DFT results

[r2SCAN+rVV10//rev-vdW-DF2] the reaction CCHCHCHCHC* → CCHCHCCHC* + H* on Ru(10-11) (remark: the same calculation in rev-vdW-DF2 missed its lab check): activation barrier from the adsorbed reactant = 0.26 eV
[rev-vdW-DF2] surface dissociation step H2(ad) → 2 H(ad) on molybdenum(321) with a pre-existing fluorine coverage of 10.8 atoms per nm², 1.11 nm² cell (remark: this method missed its lab check on clean surfaces' barriers): activation barrier from the adsorbed reactant = 0.42 eV, reverse activation barrier from the separately adsorbed products = 0.88 eV, energy of the transition state relative to the gas-phase reactant = 0.34 eV
[rev-vdW-DF2] PH3* → PH2* + H* on Ir(111) (remark: this method missed its lab check; the saddle is mainly another motion than the bond's breaking): activation barrier from the adsorbed reactant = 0.29 eV, energy of the transition state relative to the gas-phase reactant = -1.62 eV
[RPBE//rev-vdW-DF2] *HCOO → *CO2 + *H on CO*-precovered Rh(111), 6.0 CO* nm⁻², 1.01 nm² cell (remark: the barrier may be too high, as the path starts above the reactants' lowest state): activation barrier from the adsorbed reactant = 0.83 eV, reverse activation barrier from the separately adsorbed products = 1.18 eV, energy of the transition state less that on the clean surface, both relative to the gas = -0.04 eV